Calculated properties

Task: estimate the r2SCAN+rVV10 with HSE06 band edges result for RbN3(112) with a SiO2(100) [P41212] overlayer.
Answer: valence band offset (SiO2 relative to RbN3) -2.11 eV and conduction band offset (SiO2 relative to RbN3) -0.11 eV

Task: estimate the DFT-HSE06 result for I-42d CuInTe2(001) on F-43m AgI(100), fit 2 (remark: not checked against measurements).
Answer: valence band offset (CuInTe2 relative to AgI) 0.56 eV and conduction band offset (CuInTe2 relative to AgI) -0.88 eV